Relaxed structures from a DFT study of a Si dangling bond (backed by two Si and one O) near the interface of HfO2 on Si(001)

They can include metastable forms and reference structures, such as a clean host or a free molecule. Learned potentials proposed many of the starting structures, and made any amorphous part.

A reaction's end (H4Hf39O90Si104), relaxed in HSE06:
237
Lattice="10.8885 0 0 0 10.8885 0 -0.3885 -0.5417 31.6355" pbc="T T T"
O 6.508 9.592 -0.003
O 1.357 9.373 0.187
O 1.196 4.154 0.311
Si 7.653 8.407 0.407
Si 0.177 10.49 0.406
Si 5.395 10.741 0.461
Si 2.411 3.083 0.564
Si 5.847 4.981 0.74
Si 10.876 5.2 0.66
Si 2.413 8.241 0.714
Si 7.463 3.196 0.776
Si 1.241 1.327 1.693
Si 9.345 9.495 1.71
Si 6.557 1.357 1.882
Si 9.318 4.048 1.949
Si 3.988 4.117 1.939
Si 6.705 6.812 1.906
Si 3.948 9.527 1.896
Si 1.149 6.762 1.975
Si 8.037 -0.003 3.129
Si 2.563 0.035 3.186
Si 10.739 2.62 3.158
Si 5.295 8.143 3.239
Si 10.642 8.168 3.21
Si 5.228 2.678 3.3
Si 2.599 5.459 3.276
Si 8.061 5.495 3.305
Si 1.205 4.034 4.535
Si 1.17 9.54 4.525
Si 6.681 9.533 4.535
Si 3.883 1.335 4.638
Si 9.37 1.322 4.555
Si 6.639 4.085 4.577
Si 3.922 6.823 4.628
Si 9.394 6.825 4.662
Si 5.303 -0.024 5.921
Si 10.715 -0.02 5.929
Si 8.012 2.709 5.906
Si 10.77 5.418 5.928
Si 2.529 8.188 5.921
Si 2.535 2.715 5.958
Si 5.281 5.435 5.952
Si 8 8.189 5.951
Si 1.175 1.35 7.291
Si 6.649 1.352 7.287
Si 3.915 4.074 7.309
Si 9.376 4.071 7.26
Si 1.213 6.794 7.304
Si 6.643 6.815 7.286
Si 3.919 9.521 7.272
Si 9.364 9.525 7.317
Si 2.56 -0.004 8.618
Si 10.716 2.722 8.636
Si 8.023 5.447 8.604
Si 5.266 8.156 8.634
Si 8.002 0 8.668
Si 5.279 2.701 8.656
Si 2.573 5.442 8.674
Si 10.723 8.151 8.659
Si 3.889 1.339 10.01
Si 9.375 1.374 10.008
Si 1.195 4.062 10.007
Si 6.665 4.102 9.96
Si 3.942 6.803 10.027
Si 9.362 6.775 10.011
Si 1.219 9.525 9.986
Si 6.606 9.521 10.002
Si -0.121 0.019 11.336
Si 8.012 2.764 11.327
Si 7.962 8.132 11.333
Si 5.235 -0.019 11.374
Si 2.53 2.69 11.384
Si -0.137 5.436 11.37
Si 5.3 5.405 11.355
Si 2.574 8.176 11.356
Si 6.6 1.429 12.62
Si 9.35 9.538 12.582
Si 9.425 4.038 12.736
Si 3.92 4.052 12.699
Si 1.255 6.792 12.709
Si 1.188 1.348 12.81
Si 6.587 6.794 12.753
Si 3.886 9.51 12.786
Si 8.014 0.091 13.84
Si -0.156 8.215 13.919
Si 8.201 5.592 13.979
Si 5.252 2.696 14.078
Si 2.639 5.424 14.078
Si 5.216 8.115 14.149
Si 2.559 0 14.198
Si -0.166 2.707 14.205
Si 6.676 9.633 15.146
H 7.582 4.704 15.208
Si 9.127 1.417 15.399
Si 9.538 6.862 15.401
Si 1.118 9.468 15.429
Si 1.298 4.099 15.487
Si 3.992 1.324 15.575
Si 3.918 6.726 15.612
Si 6.444 3.727 15.806
Si 8.099 8.374 16.418
Si 10.288 -0.238 16.538
Si 1.988 7.643 16.629
Si 0.361 5.875 16.705
Si 5.566 -0.02 16.797
Si 2.875 2.963 16.876
Si 5.086 5.194 17.11
Si 7.759 2.306 17.24
O 9.166 9.501 17.181
O 6.99 7.645 17.307
O 6.648 1.005 17.481
O 3.945 4.044 17.584
O 4.953 9.841 17.942
O 10.591 0.398 18.027
H 2.193 8.056 18.034
O 2.297 2.277 18.233
O -0.024 5.431 18.203
O 5.699 5.763 18.511
Hf 5.967 7.977 19.019
Hf 9.223 10.21 19.302
O 7.713 8.956 19.399
Hf 0.986 1.37 19.458
O 1.666 10.271 19.545
O 3.899 7.87 19.579
Hf 3.669 9.978 19.708
O 10.576 2.816 19.805
O 8.566 6.117 19.85
O 8.091 0.866 19.917
O 4.317 1.043 19.934
Hf 10.101 4.824 19.94
O 5.963 2.985 20.053
Hf 3.934 3.151 20.239
O 10.098 8.728 20.307
Hf 6.83 4.925 20.45
O 2.476 4.545 20.497
O 5.484 9.71 20.612
O 8.508 3.76 20.689
O 6.509 7.099 20.725
O 10.489 0.355 20.781
Hf 6.238 0.875 20.774
O 2.093 1.965 21.059
O 4.811 5.035 21.055
Hf 3.333 6.598 21.137
Hf 8.366 7.826 21.163
Hf 9.204 1.988 21.388
O 0.318 5.255 21.528
Hf 0.847 9.559 21.476
O 1.51 7.623 21.577
O 2.937 10.054 21.635
O 7.608 9.866 21.891
O 7.303 1.909 22.194
O 4.047 2.861 22.256
Hf 1.638 3.797 22.282
O 4.416 7.651 22.327
O 9.126 6.346 22.422
O 6.89 4.93 22.499
O 5.233 0.447 22.641
O -0.228 2.803 22.57
Hf 3.188 0.85 22.742
Hf 5.69 9.095 22.753
O 3.031 5.421 22.933
O 10.182 8.724 22.853
Hf 0.146 6.75 22.991
Hf 5.01 4.519 23.228
O 7.405 7.946 23.246
O 1.075 -0.264 23.269
O 9.231 0.744 23.397
O 2.03 2.242 23.672
Hf 8.611 9.738 23.711
Hf 7.83 5.997 24.021
Hf 0.208 1.461 24.091
Hf 6.764 1.476 24.1
O 0.858 5.034 24.053
O 1.627 7.716 24.345
O 5.968 3.234 24.417
O 6.668 10.344 24.43
O 3.306 -0.272 24.491
O 5.731 5.977 24.522
O 9.928 6.637 24.84
O 4.973 8.571 24.759
Hf 2.608 5.984 24.942
O 3.662 4.237 25.089
O 8.545 4.405 25.22
Hf 1.659 9.568 25.256
O 0.249 2.844 25.545
O 5.119 1.321 25.597
O 8.86 9.597 25.702
O 0.738 0.39 25.797
O 7.982 1.501 25.765
Hf 10.512 4.787 25.767
O 7.651 7.028 25.848
Hf 4.792 10.257 25.89
Hf 5.676 7.238 26.106
Hf 4.385 2.99 26.397
O 1.408 5.642 26.54
O 3.655 6.814 26.489
Hf 9.415 7.759 26.566
O 0.348 8.702 26.73
O 3.063 9.473 26.779
Hf 7.802 3.276 26.857
O 5.94 4.167 26.91
O 6.23 9.178 27.052
Hf 8.024 -0.144 27.308
O 2.519 2.683 27.349
Hf 0.492 1.814 27.361
O 9.781 3.373 27.36
O 9.902 5.978 27.51
O 4.508 0.303 27.944
O 9.835 0.479 27.863
O 7.12 1.688 28.027
Hf 2.324 6.636 28.108
O 6.11 6.721 28.129
O 8.911 8.887 28.212
O 1.443 0.202 28.553
O 7.829 4.316 28.742
O 3.675 5.271 28.688
Hf -0.062 9.708 28.689
O 4.74 2.934 28.781
Hf 3.128 9.909 28.78
Hf 5.853 4.87 28.892
Hf 10.093 4.612 29.022
O 1.656 8.437 28.983
O 0.537 2.962 29.09
O 6.955 -0.455 29.179
Hf 2.511 3.603 29.165
O 1.205 5.344 29.182
Hf 6.383 8.474 29.179
Hf 5.649 1.147 29.275
O 4.412 8.479 29.29
O 7.497 7.384 30.52
O 10.232 10.228 30.523
O 4.489 0.016 30.691
O 2.77 2.437 30.766
O 5.384 4.848 30.815
H 7.295 2.308 30.938
O 9.787 5.107 30.919
H 2.675 7.02 31.198
